crystal & system & theory & energy of the next electron configuration found above the lowest (0.45 Å apart) [eV] & energy of the next electron configuration found above the lowest (0.7 Å apart) [eV] & energy of the next electron configuration found above the lowest (0.8 Å apart) [eV] & energy of the next electron configuration found above the lowest (0.9 Å apart) [eV] & energy of the next electron configuration found above the lowest (1.1 Å apart) [eV] & energy of the next electron configuration found above the lowest (1.2 Å apart) [eV] \\
\hline
homonuclear pair of neutral lutetium atoms in isolation & lowest electronic state found & scalar-relativistic r2SCAN & 0.59 & 0.84 & 0.35 & 0.32 & 0.62 & 0.01 \\